Calculated properties

Zn₃Ca₂STe₄ (R3m, no. 160) was studied in MACE-MPA-0 (machine-learned potential) (remark: without LO-TO splitting), where its top zone-centre optical mode equals 265 1/cm.
CoMoN2 (P63mc) was studied in r²SCAN, where its heat of formation equals -0.27 eV per atom.
LaPdGa3 (I4mm) was studied in GGA-PBEsol, where its heat of formation equals -0.76 eV per atom.
Al₄In₃P₇ (R3m, no. 160) was studied in r²SCAN (remark: without LO-TO splitting), where its top zone-centre optical mode equals 471 1/cm.